{"formula": "1L MoTe2 on a Co (0001) electrode", "xc": "r2SCAN+rVV10 with HSE06 band edges", "remark": "this method failed a lab check: a barrier's change between two contacts, against spectra", "n-SBH [eV]": 0.625, "p-SBH [eV]": 0.751}